First-principles data

We ran HISS on an O vacancy near the interface of amorphous Al2O3 on amorphous SiO2 (2.6 Å into the amorphous Al2O3 from interface 1) (remark: one site in one model; the glass itself may hold the carrier; the same calculation in HSE06 missed its lab check) and found that its E_t − E_v (0/-2), a-Al2O3 is 6.33 eV.